Simulation summary

Formula, Space group, Method, Computed energy gap [eV]
K5BrI4, No. 139, PBEsol+D3(BJ), 4.17